Simulation summary

Na2NiMnO4 (space group P2/m) | r2SCAN+U | average Bader charge of Na: 0.86 e | average Bader charge of Ni: 1.28 e | average Bader charge of Mn: 1.97 e | average Bader charge of O: -1.24 e
Sr3AlHO4 (space group I4/mcm) | r2SCAN | average Bader charge of Sr: 1.56 e | average Bader charge of Al: 2.53 e | average Bader charge of O: -1.62 e | average Bader charge of H: -0.73 e
Sc2OSe2 (space group Ibam) | r2SCAN | average Bader charge of Sc: 1.90 e | average Bader charge of O: -1.38 e | average Bader charge of Se: -1.21 e
KFeIrO6 (space group C2) | r2SCAN+U | average Bader charge of K: 0.90 e | average Bader charge of Fe: 1.95 e | average Bader charge of Ir: 2.42 e | average Bader charge of O: -0.88 e
Y2FeB6 (space group Pbam) | r2SCAN | average Bader charge of Y: 1.73 e | average Bader charge of Fe: 0.34 e | average Bader charge of B: -0.63 e
LiCa2C3H (space group P4/mbm) | r2SCAN | average Bader charge of Li: 0.87 e | average Bader charge of Ca: 1.44 e | average Bader charge of C: -0.98 e | average Bader charge of H: -0.81 e
ScAgIn2 (space group P4/mmm) | r2SCAN | average Bader charge of Sc: 1.44 e | average Bader charge of Ag: -0.67 e | average Bader charge of In: -0.38 e
Ba3SrMg (space group C2/m) | r2SCAN | average Bader charge of Ba: 0.62 e | average Bader charge of Sr: -0.35 e | average Bader charge of Mg: -1.51 e